1. intermetallic Mg2NbIn in P4/mmm, No. 123, In-site Cd (Cd_In), 1 in every 8 substituted: SG4 electronic DOS in a window of about ±0.4 eV centered on the Fermi energy 0.418 states/eV per atom
2. In3Se in R-3m: LDA electronic DOS in a window of about ±0.4 eV centered on the Fermi energy 0.404 states/eV per atom
3. intermetallic HfPt5Al in P4/mmm, No. 123, neutral Al self-interstitial (Al_i), simulation box of 28 atoms: HSE06 electronic DOS in a window of about ±0.4 eV centered on the Fermi energy 0.088 states/eV per atom
4. intermetallic Mg6InGa5 in C2/m, No. 12: r²SCAN+D3(BJ)-ATM electronic DOS in a window of about ±0.4 eV centered on the Fermi energy 0.317 states/eV per atom